BaInVF$_{6}$ (P3m1, trigonal), neutral vanadium self-interstitial, 27 atoms/cell / PBEsol / calculated maximum bandgap in the neighbourhood of the Fermi energy: 0.657 eV / calculated HOMO-LUMO energy gap ΔE$_{HL}$: 0.000 eV